With MACE-MPA-0+D3(BJ) (machine-learned potential), we obtain for YScRh2Te2 (space group P-4m2) an E_mix (ref. ScRhTe and YRhTe, both F-43m) of 7.916 meV/atom.